DFT results

| Compound | Case | Theory | Remark | Normal kinetic energy of the Al atom at 41.75 fs [eV] | Normal kinetic energy of the Al atom at 49.37 fs [eV] | Normal kinetic energy of the Al atom at 59.38 fs [eV] | Normal kinetic energy of the Al atom at 70.33 fs [eV] | Normal kinetic energy of the Al atom at 80.11 fs [eV] |
|---|---|---|---|---|---|---|---|---|
| bare amorphous Al2O3 | recoil ejection of Al from the surface, kick along the outward normal to the Al atom, which has 4 Al-O bonds to the surface and lies 1.23 Å below the highest atom, 1.11 nm² cell at 0 K, one trajectory after a recoil of 19.55 eV | r2SCAN molecular dynamics | a learned potential made the glass | 5.17 | 4.38 | 3.63 | 3.07 | 2.75 |